Computed values

compound; symmetry; case; method; minimum principal value of the onsite force-constant tensor Φii of the platinum atom [eV/Å²]; on-site force constant of Pt along the intermediate principal axis [eV/Å²]; maximum principal value of the onsite force-constant tensor Φii of the platinum atom [eV/Å²]
beta-Si3N4; P63/m; point defect Pt_i, neutral charge state; DFT-r2SCAN; 4.9; 5.9; 5.9